Calculated properties

bulk layered hexagonal (P63/mmc) ZnO / r²SCAN on r²SCAN+rVV10 geometries (remark: not checked against measurements) / relative energy (bulk P63mc wurtzite taken as zero) 118.4 meV per cation